DFT results

HSE06 run on cristobalite-like GeSe2 (I-42d), Bi on Se's site finished: distance from the Bi atom to its nearest neighbour, Se (charge +3) = 2.82 Å, displacement of the Bi atom from the lattice site (charge +3) = 1.87 Å, distance from the Bi atom to its nearest neighbour, Ge (charge +1) = 2.76 Å, displacement of the Bi atom from the lattice site (charge +1) = 1.02 Å, distance from the Bi atom to its nearest neighbour, Ge (charge 0) = 2.69 Å, displacement of the Bi atom from the lattice site (charge 0) = 0.59 Å
DD-RSH-CAM run on ordered Mg₀.₅Zn₀.₅Se (P4̄m2), Bi on the Zn site (Bi_Zn), atomically ordered alloy finished: distance from the Bi atom to its nearest neighbour, Se (charge +1) = 2.78 Å, displacement of the Bi atom from the lattice site (charge +1) = 0.01 Å, distance from the Bi atom to its nearest neighbour, Se (charge 0) = 2.78 Å, displacement of the Bi atom from the lattice site (charge 0) = 0.72 Å, distance from the Bi atom to its nearest neighbour, Se (charge -1) = 2.82 Å, displacement of the Bi atom from the lattice site (charge -1) = 0.90 Å